First-principles data

| Crystal | Space group | Functional | Elastic constant C<sub>11</sub> [GPa] | Elastic constant C<sub>12</sub> [GPa] | Elastic constant C<sub>13</sub> [GPa] | Elastic constant C<sub>33</sub> [GPa] | Elastic constant C<sub>44</sub> [GPa] | Elastic constant C<sub>14</sub> [GPa] |
|---|---|---|---|---|---|---|---|---|
| Sr<sub>3</sub>TbRhO<sub>6</sub> | R-3c | r²SCAN | 185 | 76.4 | 70.8 | 270 | 70.0 | 10.7 |